| compound | space group | functional | remark | ΔHf [eV/atom] |
|---|---|---|---|---|
| Zr2Ti3RuN6 | C2/m | SG4 | doubtful: it includes the strain energy of another functional's geometry | -1.40 |